Calculated properties

crystal	space group	case	method	result
chalcopyrite CuGaSe2	I-42d	Be substituting for Ga, 1 in 10	r2SCAN meta-GGA	a-axis lattice constant 5.587 Å; c 11.01 Å; average distance from the dopant site to its 4 nearest neighbors 2.260 Å; ΔV/V (per-atom volumes) -1.538 %
Sr2CaNbO6	P21/c	neutral Sr-on-Ca antisite, 40-atom cell	r2SCAN meta-GGA	average outward displacement of the defect's nearest neighbors 0.092 Å; largest displacement magnitude among host-lattice atoms 0.199 Å
Sc2RuSn	P4/mmm, no. 123	-	DFT-LDA	avg. Fermi velocity vF 4.881 10⁵ m/s
NaIn2I3	Immm	(001) surface, 14.3 Å film	PET-OMat-S (machine-learned potential)	surface energy σ 0.09 J m-2